Zr₂TaTiSi₄ [Pm], periodic 1/1 multilayer by PBE => average distance between Ti and its 7 nearest neighbours 2.662 angstrom, average distance between Ta and its 7 nearest neighbours 2.675 angstrom